Calculated properties

r2SCAN-D4//ωB97X-D3(BJ) predicts that the gas-phase reaction RuOF4 + CH3OH → RuO(CH3O)F3 + HF (remark: the same calculation in ωB97M-V missed its lab check on transition metals' reaction enthalpies) has a reaction enthalpy at 298 K of -55.4 kJ/mol. ωB97M-V//ωB97X-D3(BJ) predicts that the gas-phase silylation Ru(CH2CHCH2)2(cod) + Si2H6 → Ru(CH2CHCH2)(SiH3)(cod) + SiH3CH2CHCH2 (cod: 1,5-cyclooctadiene) (remark: not checked against measurements) has a reaction enthalpy at 298 K of 18.8 kJ/mol, a Gibbs energy of reaction at 100 °C and 1 bar of -2.5 kJ/mol, a Gibbs energy of reaction at 200 °C and 1 bar of -7.6 kJ/mol, a Gibbs energy of reaction at 300 °C and 1 bar of -12.6 kJ/mol and a Gibbs energy of reaction at 400 °C and 1 bar of -17.4 kJ/mol. PBE0-D3(BJ)//ωB97X-D3(BJ) gives the gas-phase oxidative addition of H2O to Ru(CH2CHCHCH2)(CO)2 to form RuH(CH2CHCHCH2)(OH)(CO)2 (remark: the same calculation in ωB97M-V missed its lab check on transition metals' reaction enthalpies; a species has a lower, rearranged form) a reaction enthalpy at 298 K of 20.4 kJ/mol. ωB97M-V//ωB97X-D3(BJ) predicts that the gas-phase oxidative addition of HF to Rh(CH2CHCH2)(CO) to form RhH(CH2CHCH2)F(CO) (remark: this method missed its lab check on transition metals' reaction enthalpies) has a reaction enthalpy at 298 K of -18.1 kJ/mol, a Gibbs energy of reaction at 100 °C and 1 bar of 33.6 kJ/mol, a Gibbs energy of reaction at 200 °C and 1 bar of 47.5 kJ/mol, a Gibbs energy of reaction at 300 °C and 1 bar of 61.4 kJ/mol and a Gibbs energy of reaction at 400 °C and 1 bar of 75.2 kJ/mol. ωB97M-V//ωB97X-D3(BJ) predicts that the gas-phase insertion ScBr3 + GeH2 → Sc(GeH2Br)Br2 (remark: this method missed its lab check on transition metals' reaction enthalpies; the bond is only partly broken in the product) has a reaction enthalpy at 298 K of -141.6 kJ/mol, a Gibbs energy of reaction at 100 °C and 1 bar of -85.2 kJ/mol, a Gibbs energy of reaction at 200 °C and 1 bar of -69.8 kJ/mol, a Gibbs energy of reaction at 300 °C and 1 bar of -54.5 kJ/mol and a Gibbs energy of reaction at 400 °C and 1 bar of -39.4 kJ/mol. ωB97M-V//ωB97X-D3(BJ) gives the gas-phase protolysis Ti(N(CH3)2)3Cp + CH3OH → Ti(N(CH3)2)3(CH3O) + CpH (remark: this method missed its lab check on transition metals' reaction enthalpies) a reaction enthalpy at 298 K of -6.3 kJ/mol, a Gibbs energy of reaction at 100 °C and 1 bar of -23.0 kJ/mol, a Gibbs energy of reaction at 200 °C and 1 bar of -26.1 kJ/mol, a Gibbs energy of reaction at 300 °C and 1 bar of -28.8 kJ/mol and a Gibbs energy of reaction at 400 °C and 1 bar of -31.3 kJ/mol. PW6B95-D3(BJ)//ωB97X-D3(BJ) predicts that the gas-phase oxidative addition Rh(C2H4)Cp + GeH4 → RhH(C2H4)(GeH3)Cp (remark: the same calculation in ωB97M-V missed its lab check on transition metals' reaction enthalpies) has a reaction enthalpy at 298 K of -155.9 kJ/mol. PW6B95-D3(BJ)//ωB97X-D3(BJ) predicts that the gas-phase protolysis RhCp(CO)2 + CH3SH → Rh(CH3S)(CO)2 + CpH (remark: the same calculation in ωB97M-V missed its lab check on transition metals' reaction enthalpies) has a reaction enthalpy at 298 K of 102.5 kJ/mol. r2SCAN-D4//ωB97X-D3(BJ) predicts that the bimolecular gas-phase addition step GeH4 + MoO2Cl2 → Mo(GeH3O)(OH)Cl2 (remark: not checked against measurements) has a reaction enthalpy at 298 K of 24.9 kJ/mol. r2SCAN-D4//ωB97X-D3(BJ) gives the gas-phase protolysis TiCpCl3 + HI → TiCl3I + CpH (remark: the same calculation in ωB97M-V missed its lab check on transition metals' reaction enthalpies) a reaction enthalpy at 298 K of 29.0 kJ/mol. ωB97M-V//ωB97X-D3(BJ) predicts that the gas-phase SiH2Cl2 oxidative addition to Ir(Me-amd)(CO)2 (product Ir(Me-amd)(SiH2Cl)Cl(CO)2) (Me-amd: N,N'-dimethylacetamidinate) (remark: this method missed its lab check on transition metals' reaction enthalpies; the path may end in a higher isomer of the product) has a reaction enthalpy at 298 K of -48.6 kJ/mol, a Gibbs energy of reaction at 100 °C and 1 bar of 21.6 kJ/mol, a Gibbs energy of reaction at 200 °C and 1 bar of 40.6 kJ/mol, a Gibbs energy of reaction at 300 °C and 1 bar of 59.4 kJ/mol and a Gibbs energy of reaction at 400 °C and 1 bar of 78.0 kJ/mol. PBE0-D3(BJ)//ωB97X-D3(BJ) predicts that the gas-phase reaction WBr5 + CH3SH → W(CH3S)Br4 + HBr (remark: the same calculation in ωB97M-V missed its lab check on transition metals' reaction enthalpies; strong spin-orbit coupling is left out) has a reaction enthalpy at 298 K of -28.0 kJ/mol.